DFT results

## filled Re3B-type V3PN (110), 8.8 Å film
HISS results
average DOS within approximately ±0.2 eV of the Fermi level: 0.454 states/eV per atom

## cubic Mg6Ga2N in Fm-3m
MS-PBEl results
average DOS within approximately ±0.2 eV of the Fermi level: 0.427 states/eV per atom